AgAuCaIn (F4̄3m), (110) face, film thickness 9.8 Å; LDA (remark: doubtful: it includes the strain energy of another functional's geometry); surface energy: 0.88 J/m2